First-principles data

Crystal & Symmetry & System & Functional & Binding energy of one added H atom [eV] & Volume that one added H atom takes up [Å³] & Change of the cell's net moment with one H atom added [μB] \\
\hline
monoclinic ZrTi$_{5}$N$_{4}$ & C2/m & H at an interstitial site & r2SCAN & 0.70 & -0.1 & 0.00 \\